When a wurtzite AlN(0001) thin-film capacitor with its top and bottom W(110) electrodes shorted together (8 cation planes thick, bcc W strained to fit the film, abrupt single-domain model, polarized from bottom to top, with one N vacancy in the layer of cation plane 6 from the bottom, one per 42 Å², neutral cell, planes counted from the interface that the polarization points away from) is calculated with r2SCAN+rVV10 (remark: not checked against measurements), the out-of-plane polar displacement of cations relative to anions in cation layer 8 is 0.71 Å.